| compound | case | theory | remark | vacuum-referenced energy of the slab's highest occupied state after reaction and desorption of any volatile product [eV] | E_LUMO of the reacted slab (E_vac = 0, any gas product removed) [eV] | change in perpendicular dipole moment per cell from the starting surface to the end of the step (positive towards the vacuum, any evolved gas removed) [e Å] |
|---|---|---|---|---|---|---|
| noncrystalline SiO₂ surface with 4.1 OH per 100 Å² | etch step (*O)2Si(OH)2 + H2O(g) + H2O(g) → (*O)Si(OH)3 + *OH + H2O(g) (H2O breaking the Si-O back bond, with a second H2O as the proton's relay; once the site has reacted with 1 H2O), at the Si that starts bonded to O at 1.62, O at 1.63, O at 1.63 and O at 1.64 Å, whose 1.63 Å bond breaks, 1.45 nm² cell | r²SCAN+rVV10 | one patch of a glass that a learned potential made; one site of one small amorphous model; the surface is metastable, as it has a lower form | -7.85 | -1.73 | 0.15 |